compound; space group; case; theory; remark; result
cubic NbAgO3; -; conduction electrons; r²SCAN+SOC; -; "Seebeck coefficient at 300 K and a carrier concentration of 1e+18 cm⁻³ -577 μV K⁻¹; Seebeck coefficient at 300 K and a carrier concentration of 1e+19 cm⁻³ -380 μV K⁻¹; Seebeck coefficient at 300 K and a carrier concentration of 1e+20 cm⁻³ -196 μV K⁻¹; Seebeck coefficient at 300 K and a carrier concentration of 1e+21 cm⁻³ -63 μV K⁻¹"
GaLiSi2O6 clinopyroxene; C2/c; conduction electrons; r²SCAN+SOC; -; "Seebeck coefficient at 300 K and a carrier concentration of 1e+18 cm⁻³ -393 μV K⁻¹; Seebeck coefficient at 300 K and a carrier concentration of 1e+19 cm⁻³ -203 μV K⁻¹; Seebeck coefficient at 300 K and a carrier concentration of 1e+20 cm⁻³ -63 μV K⁻¹"
low-cristobalite GaPO4; -; conduction electrons; HSE06+SOC; -; "Seebeck coefficient at 300 K and a carrier concentration of 1e+18 cm⁻³ -411 μV K⁻¹; Seebeck coefficient at 300 K and a carrier concentration of 1e+19 cm⁻³ -219 μV K⁻¹; Seebeck coefficient at 300 K and a carrier concentration of 1e+20 cm⁻³ -71 μV K⁻¹"
tetragonal AgSrTeF; P4/nmm; positive charge carriers (holes); r²SCAN+SOC; -; "Seebeck coefficient at 300 K and a carrier concentration of 1e+18 cm⁻³ 491 μV K⁻¹; Seebeck coefficient at 300 K and a carrier concentration of 1e+19 cm⁻³ 294 μV K⁻¹; Seebeck coefficient at 300 K and a carrier concentration of 1e+20 cm⁻³ 110 μV K⁻¹; Seebeck coefficient at 300 K and a carrier concentration of 1e+21 cm⁻³ 46 μV K⁻¹"
monoclinic BaBOF3; P21/c; positive charge carriers (holes); HSE06+SOC; The holes are so heavy that they may hop rather than move in bands, which the calculation assumes; "Seebeck coefficient at 300 K and a carrier concentration of 1e+18 cm⁻³ 726 μV K⁻¹; Seebeck coefficient at 300 K and a carrier concentration of 1e+19 cm⁻³ 527 μV K⁻¹; Seebeck coefficient at 300 K and a carrier concentration of 1e+20 cm⁻³ 329 μV K⁻¹; Seebeck coefficient at 300 K and a carrier concentration of 1e+21 cm⁻³ 135 μV K⁻¹"
hexagonal AlI3O9; P63; conduction electrons; r²SCAN+SOC; -; "Seebeck coefficient at 300 K and a carrier concentration of 1e+18 cm⁻³ -535 μV K⁻¹; Seebeck coefficient at 300 K and a carrier concentration of 1e+19 cm⁻³ -341 μV K⁻¹; Seebeck coefficient at 300 K and a carrier concentration of 1e+20 cm⁻³ -179 μV K⁻¹; Seebeck coefficient at 300 K and a carrier concentration of 1e+21 cm⁻³ -62 μV K⁻¹"
orthorhombic GeO; Pca21; conduction electrons; HSE06+SOC; -; "Seebeck coefficient at 300 K and a carrier concentration of 1e+18 cm⁻³ -592 μV K⁻¹; Seebeck coefficient at 300 K and a carrier concentration of 1e+19 cm⁻³ -396 μV K⁻¹; Seebeck coefficient at 300 K and a carrier concentration of 1e+20 cm⁻³ -217 μV K⁻¹; Seebeck coefficient at 300 K and a carrier concentration of 1e+21 cm⁻³ -87 μV K⁻¹"
cubic Rh3YC; Pm-3m; positive charge carriers (holes); HSE06+SOC; -; "Seebeck coefficient at 300 K and a carrier concentration of 1e+18 cm⁻³ -10 μV K⁻¹; Seebeck coefficient at 300 K and a carrier concentration of 1e+19 cm⁻³ -10 μV K⁻¹; Seebeck coefficient at 300 K and a carrier concentration of 1e+20 cm⁻³ -9 μV K⁻¹; Seebeck coefficient at 300 K and a carrier concentration of 1e+21 cm⁻³ 22 μV K⁻¹"
AgAuO2; P21/c; electrons; r²SCAN+SOC; The undoped crystal's own electrons and holes change the coefficient by 10 μV/K or more up to 10¹⁹ per cm³ at 900 K, and the second set's often at heavier doping and lower temperature too. Those values hang on the gap, and on giving electrons and holes the same relaxation time. r2SCAN usually makes a gap too narrow. HSE06 gives these bands a gap of 1.85 eV; "Seebeck coefficient at 300 K and a carrier concentration of 1e+18 cm⁻³ -565 μV K⁻¹; Seebeck coefficient at 300 K and a carrier concentration of 1e+19 cm⁻³ -368 μV K⁻¹; Seebeck coefficient at 300 K and a carrier concentration of 1e+20 cm⁻³ -179 μV K⁻¹; Seebeck coefficient at 300 K and a carrier concentration of 1e+21 cm⁻³ -48 μV K⁻¹"
tetragonal SnZrO4; I41/a; conduction electrons; HSE06+SOC; -; "Seebeck coefficient at 300 K and a carrier concentration of 1e+18 cm⁻³ -404 μV K⁻¹; Seebeck coefficient at 300 K and a carrier concentration of 1e+19 cm⁻³ -213 μV K⁻¹; Seebeck coefficient at 300 K and a carrier concentration of 1e+20 cm⁻³ -70 μV K⁻¹; Seebeck coefficient at 300 K and a carrier concentration of 1e+21 cm⁻³ -37 μV K⁻¹"
trigonal Zn2Sr2O2TeSe; P3m1; conduction electrons; r²SCAN+SOC; -; "Seebeck coefficient at 300 K and a carrier concentration of 1e+18 cm⁻³ -322 μV K⁻¹; Seebeck coefficient at 300 K and a carrier concentration of 1e+19 cm⁻³ -145 μV K⁻¹; Seebeck coefficient at 300 K and a carrier concentration of 1e+20 cm⁻³ -43 μV K⁻¹"
tetragonal MgKCl3; P4/mbm; conduction electrons; HSE06+SOC; -; "Seebeck coefficient at 300 K and a carrier concentration of 1e+18 cm⁻³ -374 μV K⁻¹; Seebeck coefficient at 300 K and a carrier concentration of 1e+19 cm⁻³ -187 μV K⁻¹; Seebeck coefficient at 300 K and a carrier concentration of 1e+20 cm⁻³ -55 μV K⁻¹"